Computed values

| compound | symmetry | theory | ΔE from this crystal to the lowest-energy alternative found by structure search [meV per atom] |
|---|---|---|---|
| Bi₃In₄Cs | P3̄m1 | a search for other structures (r2SCAN+rVV10, from learned potentials' guesses) | -40 |
| Ni₉Ca₅ | R3m | a search for other structures (r2SCAN, from learned potentials' guesses) | 6 |
| CrHo₂O₅ | C2/c | a search for other structures (r2SCAN+U, from learned potentials' guesses) | -10 |
| Sn₂Zn₃Cs₂ | R3̄m | a search for other structures (r2SCAN, from learned potentials' guesses) | -74 |